Within LAK on r²SCAN geometries, an O atom (bonded to 1 Ga and 3 Zn; 3.27 Å from the defect) at interstitial H (charge -1; as H on metal; nearest metals Zn at 1.6 Å, Ga at 2.2 Å, Ga at 2.6 Å, Ga at 3.0 Å and Zn at 3.1 Å) in amorphous In-Ga-Zn oxide (In:Ga:Zn = 1:1:4) (remark: such values missed their lab check; a learned potential made the glass; usually not the lowest form at this charge; includes a lasting rearrangement of the glass) is found to have a ¹⁷O quadrupolar coupling constant C_Q of 4.17 MHz.
An O atom (bonded to 3 Ga at 1.82 to 1.97 Å) in amorphous mixed oxide of indium, gallium and zinc in the atomic proportions 1:4:1 (pristine structure from quench run 5) was studied in r²SCAN (remark: such values missed their lab check; a learned potential made the glass), where its ¹⁷O quadrupolar coupling constant C_Q equals 5.70 MHz and its electric field gradient asymmetry parameter equals 0.34.
An O atom (bonded to 3 Ga; 2.83 Å from the defect) at an O vacancy (charge 0; the missing O was bonded to 3 Ga and 1 Zn; nearest metals Ga at 1.6 Å, Ga at 1.8 Å, Ga at 2.1 Å, Zn at 2.7 Å and Ga at 3.5 Å) in amorphous Ga-Zn oxide (Ga:Zn = 5:1) was studied in LAK on r²SCAN geometries (remark: such values missed their lab check; a learned potential made the glass), where its ¹⁷O quadrupolar coupling constant C_Q equals 5.06 MHz.
An O atom (bonded to 3 In; to 4 In without the defect; 3.78 Å from the defect) at interstitial H (charge -1; as H on metal; nearest metals In at 1.9 Å, In at 2.1 Å, In at 2.9 Å, In at 3.3 Å and In at 3.4 Å) in amorphous In<sub>2</sub>O<sub>3</sub> was studied in LAK on r²SCAN geometries (remark: such values missed their lab check; a learned potential made the glass; usually not the lowest form at this charge), where its ¹⁷O quadrupolar coupling constant C_Q equals -3.26 MHz.
Within r²SCAN, an O atom (bonded to 1 In and 3 Zn; 1.94 Å from the defect) at interstitial H (charge -1; as a hydroxyl; nearest metals Zn at 2.4 Å, Zn at 2.5 Å, Zn at 2.7 Å, Zn at 2.8 Å and In at 2.8 Å) in amorphous indium-zinc oxide (1:5 In:Zn) (remark: such values missed their lab check; a learned potential made the glass; it may ionize in a larger cell; metals trap two of the electrons, and in HSE06 such forms are almost never as stable as charge +1; includes a lasting rearrangement of the glass) is found to have a ¹⁷O quadrupolar coupling constant C_Q of -1.65 MHz and an electric field gradient asymmetry parameter of 0.11.
Within r²SCAN, an O atom (bonded to 4 Zn; 3.20 Å from the defect) at interstitial H (charge +1; as a hydroxyl; nearest metals Zn at 2.3 Å, Zn at 2.4 Å, Zn at 2.8 Å, Zn at 2.9 Å and In at 2.9 Å) in amorphous mixed oxide of indium, gallium and zinc in the atomic proportions 1:3:6 (remark: such values missed their lab check; a learned potential made the glass) is found to have a ¹⁷O quadrupolar coupling constant C_Q of -1.02 MHz and an electric field gradient asymmetry parameter of 0.64.
An O atom (bonded to 3 Ga; 2.56 Å from the defect) at an O vacancy holding one H (charge -1; as H on metal; the missing O was bonded to 1 In and 2 Ga; nearest metals Ga at 1.7 Å, In at 1.8 Å, Ga at 2.1 Å, Ga at 3.0 Å and Ga at 3.5 Å) in amorphous In-Ga-Zn oxide (In:Ga:Zn = 2:3:1) was studied in LAK on r²SCAN geometries (remark: such values missed their lab check; a learned potential made the glass; the structure isn't a minimum in HSE06; metals trap two of the electrons, and in HSE06 such forms are almost never as stable as charge +1; includes a lasting rearrangement of the glass), where its ¹⁷O quadrupolar coupling constant C_Q equals 4.47 MHz.
Within r²SCAN, an O atom (neighbours Ga at 1.90 Å (which has 4 O), Ga at 1.93 Å (4 O), Ga at 1.96 Å (5 O); 2.3 Å from the defect) at an O vacancy holding one H (charge +1; as H on metal; the missing O was bonded to 3 Ga; nearest metals Ga at 1.9 Å, Ga at 1.9 Å, Ga at 2.2 Å, Ga at 3.2 Å and Ga at 3.4 Å) in amorphous Ga2O3 (remark: such values missed their lab check; a learned potential made the glass) is found to have a ¹⁷O quadrupolar coupling constant C_Q of 5.04 MHz and an electric field gradient asymmetry parameter of 0.26.
An O atom (bonded to 1 In and 3 Ga; to 3 Ga without the defect; 2.43 Å from the defect) at interstitial H (charge -1; as H on metal; nearest metals Ga at 1.7 Å, In at 2.1 Å, Ga at 2.5 Å, Ga at 3.1 Å and Ga at 3.4 Å) in amorphous In-Ga oxide (In:Ga = 1:2) was studied in r²SCAN (remark: such values missed their lab check; a learned potential made the glass; usually not the lowest form at this charge), where its ¹⁷O quadrupolar coupling constant C_Q equals 3.06 MHz and its electric field gradient asymmetry parameter equals 0.89.
An O atom (bonded to 1 In and 2 Ga at 1.85 to 2.14 Å) in amorphous In-Ga oxide (In:Ga = 1:5) (defect-free, quenched sample 4) was studied in HSE06 on r²SCAN geometries (remark: such values missed their lab check; a learned potential made the glass; the sign means little, as η is near 1), where its ¹⁷O quadrupolar coupling constant C_Q equals 4.54 MHz.
An O atom (bonded to 2 In and 1 Ga; to 3 In and 1 Ga without the defect; 3.73 Å from the defect) at interstitial H (charge -1; as a hydroxyl; nearest metals Zn at 2.5 Å, In at 2.5 Å, Zn at 2.5 Å, In at 2.6 Å and Zn at 2.6 Å) in amorphous InGaZnO<sub>4</sub> generated with a cooling rate of 3 K/ps was studied in LAK on r²SCAN geometries (remark: such values missed their lab check; a learned potential made the glass; it may ionize in a larger cell; metals trap two of the electrons, and in HSE06 such forms are almost never as stable as charge +1; includes a lasting rearrangement of the glass), where its ¹⁷O quadrupolar coupling constant C_Q equals 3.68 MHz.
An O atom (bonded to 3 In and 1 Zn; 3.31 Å from the defect) at an O vacancy with one H 3.7 Å away (charge -1; as H on metal; the missing O was bonded to 1 In and 2 Zn; the metals nearest to the vacant site are Zn at 1.7 Å, In at 1.8 Å, Zn at 1.8 Å, Zn at 3.0 Å and In at 3.4 Å) in amorphous indium-zinc oxide (2:1 In:Zn) was studied in r²SCAN (remark: such values missed their lab check; a learned potential made the glass; it may ionize in a larger cell; metals trap two of the electrons, and in HSE06 such forms are almost never as stable as charge +1), where its ¹⁷O quadrupolar coupling constant C_Q equals 3.17 MHz and its electric field gradient asymmetry parameter equals 0.70.
An O atom (bonded to 4 Zn; 3.06 Å from the defect) at interstitial H (charge -1; as a hydroxyl; nearest metals Zn at 2.4 Å, Zn at 2.5 Å, Zn at 2.5 Å, Zn at 2.6 Å and Ga at 2.8 Å) in amorphous Ga-Zn oxide (Ga:Zn = 1:5) was studied in r²SCAN (remark: such values missed their lab check; a learned potential made the glass; metals trap two of the electrons, and in HSE06 such forms are almost never as stable as charge +1; includes a lasting rearrangement of the glass), where its ¹⁷O quadrupolar coupling constant C_Q equals -0.76 MHz and its electric field gradient asymmetry parameter equals 0.68.
An O atom (bonded to 1 In and 3 Zn; 2.95 Å from the defect) at an O vacancy holding one H (charge +1; as H on metal; the missing O was bonded to 4 In; nearest metals In at 2.1 Å, In at 2.2 Å, In at 2.4 Å, In at 2.7 Å and Zn at 3.0 Å) in amorphous mixed oxide of indium, gallium and zinc in the atomic proportions 2:1:3 was studied in LAK on r²SCAN geometries (remark: such values missed their lab check; a learned potential made the glass), where its ¹⁷O quadrupolar coupling constant C_Q equals 1.79 MHz.
Within LAK on r²SCAN geometries, an O atom (bonded to 2 In and 1 Ga; 3.56 Å from the defect) at an O vacancy holding one H (charge -1; as H on metal; the missing O was bonded to 1 In, 1 Ga and 2 Zn; nearest metals In at 1.6 Å, Ga at 1.6 Å, Zn at 2.5 Å, Ga at 2.9 Å and Zn at 2.9 Å) in amorphous mixed oxide of indium, gallium and zinc in the atomic proportions 1:1:2 (remark: such values missed their lab check; a learned potential made the glass; metals trap two of the electrons, and in HSE06 such forms are almost never as stable as charge +1; the sign means little, as η is near 1) is found to have a ¹⁷O quadrupolar coupling constant C_Q of -3.78 MHz.
An O atom (bonded to 1 In, 1 Ga and 1 Zn at 1.92 to 2.06 Å) in amorphous mixed oxide of indium, gallium and zinc in the atomic proportions 3:1:1 (pristine structure from quench run 7) was studied in HSE06 on r²SCAN geometries (remark: such values missed their lab check; a learned potential made the glass), where its ¹⁷O quadrupolar coupling constant C_Q equals 4.29 MHz.
Within HSE06 on r²SCAN geometries, an O atom (bonded to 1 In and 2 Ga; 2.85 Å from the defect) at an O vacancy (charge 0; the missing O was bonded to 3 In and 1 Ga; nearest metals Ga at 1.6 Å, In at 2.1 Å, In at 2.6 Å, In at 2.6 Å and Ga at 3.6 Å) in amorphous indium-gallium oxide (1:1 In:Ga) (remark: such values missed their lab check; a learned potential made the glass) is found to have a ¹⁷O quadrupolar coupling constant C_Q of 6.43 MHz.
An O atom (bonded to 1 In and 3 Zn; 3.82 Å from the defect) at interstitial H (charge +1; as a hydroxyl; nearest metals Zn at 2.4 Å, In at 2.5 Å, In at 2.6 Å, In at 2.7 Å and In at 3.0 Å) in amorphous mixed oxide of indium, gallium and zinc in the atomic proportions 5:1:6 was studied in r²SCAN (remark: such values missed their lab check; a learned potential made the glass; the structure isn't a minimum in HSE06), where its ¹⁷O quadrupolar coupling constant C_Q equals 2.45 MHz and its electric field gradient asymmetry parameter equals 0.48.
Within r²SCAN, an O atom (bonded to 2 Ga and 1 Zn; 3.65 Å from the defect) at interstitial H (charge -1; as a hydroxyl; nearest metals Zn at 2.3 Å, Ga at 2.4 Å, Ga at 2.5 Å, Ga at 2.7 Å and Ga at 2.8 Å) in amorphous Ga-Zn oxide (Ga:Zn = 2:1) (remark: such values missed their lab check; a learned potential made the glass; metals trap two of the electrons; includes a lasting rearrangement of the glass) is found to have a ¹⁷O quadrupolar coupling constant C_Q of 5.41 MHz and an electric field gradient asymmetry parameter of 0.69.
An O atom (bonded to 3 In and 1 Ga; 3.77 Å from the defect) at interstitial H (charge -1; as H on metal; nearest metals In at 1.8 Å, In at 1.9 Å, In at 2.9 Å, In at 3.2 Å and In at 3.3 Å) in amorphous indium-gallium oxide (3:1 In:Ga) was studied in LAK on r²SCAN geometries (remark: such values missed their lab check; a learned potential made the glass; usually not the lowest form at this charge; the sign means little, as η is near 1), where its ¹⁷O quadrupolar coupling constant C_Q equals -1.56 MHz.
Within r²SCAN, an O atom (neighbours Ga at 1.84 Å (which has 4 O), In at 2.18 Å (6 O), In at 2.26 Å (5 O); 2.58 Å from the defect) at interstitial H (charge -1; as H on metal; nearest metals Ga at 1.6 Å, In at 2.5 Å, In at 2.8 Å, In at 3.0 Å and Ga at 3.2 Å) in amorphous indium-gallium oxide (2:1 In:Ga) (remark: such values missed their lab check; a learned potential made the glass; usually not the lowest form at this charge) is found to have a ¹⁷O quadrupolar coupling constant C_Q of 4.19 MHz and an electric field gradient asymmetry parameter of 0.29.
Within HSE06 on r²SCAN geometries, an O atom (of a hydroxyl; neighbours Zn at 2.04 Å (which has 4 O), In at 2.19 Å (5 O), In at 2.48 Å (6 O); H at 0.981 Å; 0.98 Å from the defect) at interstitial H (charge -1; as a hydroxyl; nearest metals Zn at 2.6 Å, In at 2.7 Å, In at 3.0 Å, In at 3.1 Å and In at 3.1 Å) in amorphous mixed oxide of indium, gallium and zinc in the atomic proportions 2:1:1 (remark: such values missed their lab check; a learned potential made the glass; metals trap two of the electrons, and in HSE06 such forms are almost never as stable as charge +1; includes a lasting rearrangement of the glass) is found to have a ¹⁷O quadrupolar coupling constant C_Q of -5.44 MHz and an electric field gradient asymmetry parameter of 0.37.
An O atom (bonded to 2 Ga and 1 Zn; 1.53 Å from the defect) at interstitial H (charge +1; as a hydroxyl; nearest metals Zn at 2.3 Å, Ga at 2.3 Å, Zn at 2.4 Å, Ga at 2.6 Å and Ga at 2.6 Å) in amorphous gallium-zinc oxide (1:1 Ga:Zn) was studied in LAK on r²SCAN geometries (remark: such values missed their lab check; a learned potential made the glass), where its ¹⁷O quadrupolar coupling constant C_Q equals 3.32 MHz.
An O atom (bonded to 2 In and 2 Zn; 3.22 Å from the defect) at interstitial H (charge +1; as a hydroxyl; nearest metals Zn at 2.4 Å, Zn at 2.4 Å, Zn at 2.6 Å, In at 2.6 Å and In at 2.9 Å) in amorphous indium-zinc oxide (1:3 In:Zn) was studied in r²SCAN (remark: such values missed their lab check; a learned potential made the glass), where its ¹⁷O quadrupolar coupling constant C_Q equals -2.37 MHz and its electric field gradient asymmetry parameter equals 0.50.